Simulation summary

Formula & Space group & Functional & Magnetic moment [μB/atom] \\
\hline
AuBaTeF & No. 129 & r²SCAN+rVV10 & 0.00 \\